At the rev-vdW-DF2 level, PtSSe (space group C2/m) (+1.2% biaxial strain parallel to (100)) shows a lowest zone-center optical phonon frequency (negative if imaginary) of 95.34 cm^-1.
At the DFT-r2SCAN level, silver cadmium zirconium sulfide (Ag2CdZrS4) (space group I-42m) shows a volume per atom of 24.6 Å³/atom.